Task: estimate the rev-vdW-DF2 result for the reaction Ru(EtCp)2* → Ru(EtCp)* + (EtCp)* on Ru(0001) precovered with 0.6 (EtCp) per nm² (cell cross-section 1.59 nm^2) (remark: this method missed its lab check on clean surfaces' barriers; the clean surface's value is doubtful; DFT didn't follow the whole path).
Answer: transition-state destabilisation relative to the clean surface, both energies referenced to the gas (positive = less stable) -0.11 eV